Simulation summary

- BaVTeO₆ (P3̄1c, #163): r2SCAN total magnetic moment per atom 0.00 μB per atom
- Sr₂YPtO₆ (P2₁/c, #14): r2SCAN total magnetic moment per atom 0.10 μB per atom
- TiVO₄ (C2/m, #12): r2SCAN+U total magnetic moment per atom 0.17 μB per atom
- Ba₂MnS₃ (Pnma, #62): r2SCAN+rVV10 total magnetic moment per atom 0.00 μB per atom